Simulation summary

formula; symmetry; case; observed; functional; remark; result
olivine-type LiCdAsO4; -; -; -; hybrid DFT (HSE06); -; theoretical band-gap energy 4.29 eV
Ag16CuIn15Te24Se8; P1; -; -; r2SCAN+rVV10; -; bulk modulus 47 GPa
wadeite-type K2TiSi3O9; -; -; -; DFT (r2SCAN); -; "shear modulus 48 GPa; tensile modulus 120 GPa"
PtTe5; P2/m; -; -; r2SCAN+rVV10; -; theoretical band-gap energy 0.00 eV
CuGeAsS; Cc; (010) surface; -; DFT (r2SCAN); -; surface energy 0.47 J/m2
B1 MgS; -; Cu_Mg center; -; the study of a defect (r2SCAN, along one configuration coordinate); -; "FWHM of the defect emission band at room temperature 0.46 eV; defect electron-phonon coupling strength (Huang-Rhys S) 21.9"
Ag2GaSe3; Cc; -; -; r2SCAN+rVV10; -; cell volume per atom 24.8 Å3/atom
monoclinic double perovskite Sr2ScNbO6; -; -; -; hybrid DFT (HSE06); -; theoretical band-gap energy 4.63 eV
(101) Er3NiSn2 surface; Pnma; -; -; DFT (r2SCAN); on (101), next to Er; "DFT-r2SCAN reaction barrier for CO2 dissociation from the adsorbed molecular precursor 0.32 eV; TS energy for CO2 bond scission calculated with the r2SCAN meta-GGA -3.49 eV"
Ti3Sn; Pm-3m; spin-restricted; -; r2SCAN+rVV10; -; formation energy per atom -0.31 eV/atom
RbAuSeS2; C2/c; -; -; DFT (r2SCAN); -; net spin moment 0.00 μB per atom
(001) RbAgSe4 surface; P212121; -; -; r2SCAN+rVV10; -; IP 4.37 eV
γ-MoC; P-6m2; -; -; DFT (r2SCAN); -; "elongation of the crystal's equilibrium form 1.15; flatness of the equilibrium crystal habit 1; proportion of the equilibrium particle surface occupied by the dominant facet type 31 %; weighted surface energy of the Wulff shape 3.52 J/m2; 5 nm particle formation energy 0.125 eV/atom; Wulff shape sphericity Ψ 0.96"
half-Heusler HfNiSn; F-43m; temperature: 300; thermal conductivity 7 W/(m K) (MgAgAs type, 298 K, approximate value); Boltzmann equation in r2SCAN; -; "average lattice thermal conductivity at room temperature from the Boltzmann transport equation with r2SCAN 19.05 W/(m K); minimum principal component of κ_ph(300 K) from the BTE at the r²SCAN level 19.05 W/(m K); ratio of largest to smallest principal lattice thermal conductivity at room temperature from the phonon Boltzmann equation at the r²SCAN level 1.00; mean fractional phonon linewidth at room temperature from r²SCAN Boltzmann transport calculations 0.53 %; relative coherence contribution to the lattice thermal conductivity at room temperature (BTE, r2SCAN) 0.41 %"
(110) ZnGa2Ge3Te2 surface; C2; -; -; DFT (r2SCAN); -; surface energy 0.57 J/m2
Cu2ZnGeTeS3; Cm; -; -; hybrid DFT (HSE06); -; "theoretical E_g (direct) 1.17 eV; theoretical band gap in the presence of spin-orbit coupling 1.15 eV"